L12 Pt3Ag (space group Pm-3m), -1.6% uniaxial strain along [001] | rVV10 (remark: doubtful) | density of states within about 0.2 eV of the Fermi level: 0.995 states/eV per atom